Cr-Zn compound CrZn3 (I4/mmm, tetragonal), non-spin-polarized by HSE06 (remark: doubtful: it includes the strain energy of another functional's geometry) -> energy relative to the ferromagnetic start 1848 meV per Cr atom
potassium indium bismuth hydride (KInBiH) (P3m1, trigonal) by r2SCAN -> formation energy -0.33 eV/atom
Ru-Pt-Al compound Ru2PtAl3 (P4/mmm, tetragonal), pressure: 20 GPa by r2SCAN -> volume 12.5 Å³/atom
silver copper chloride (AgCuCl6) (R-3, rhombohedral) by PBEsol+DMFT -> largest lasting moment of a d shell in the paramagnet 0.004 μB, largest instantaneous moment of a d shell 0.293 μB